Compound; System; Functional; Remark; Result
hydroxylated α-Al2O3(0001) slab carrying 15.3 bridging OH groups per square nanometer of surface; Ga atom (bonded to 3 C, and to O of the surface) of intact adsorbed GaMe3, 0.73 nm⁻² coverage; r2SCAN+rVV10; -; "shortest Ga-C bond distance 1.99 Å; d_max(Ga–C) 2.00 Å; adsorbate–surface Ga–O bond length 2.11 Å; vertical position with respect to the top non-H surface atom prior to adsorption 2.2 Å"
α-cristobalite SiO2(101) with 4.9 single silanols per nm²; "Ga atom (in C2H6GaO3; bonded to 2 C, and to 2 O of the surface) of the adsorbed product of the step O-GaMe2* + O3 → O-GaMe(CH2-OOOH)* (earlier: GaMe3 binds at O-H and loses Me as CH4), coverage 0.61 per nm²"; r2SCAN+rVV10; the product may have lower forms; "shortest Ga-C bond distance 1.94 Å; d_max(Ga–C) 1.97 Å; minimum Ga–O bond distance to the substrate 1.87 Å; length of the longest bond from gallium to surface oxygen 2.26 Å; vertical position with respect to the top non-H surface atom prior to adsorption 1.1 Å"
bare m-HfO2(-111) surface; Ga atom (bonded to 3 C, and to O of the surface) of intact adsorbed GaMe3, 0.76 nm⁻² coverage; r2SCAN+rVV10; -; "shortest Ga-C bond distance 1.96 Å; d_max(Ga–C) 2.08 Å; adsorbate–surface Ga–O bond length 1.94 Å; vertical position with respect to the top non-H surface atom prior to adsorption 1.8 Å"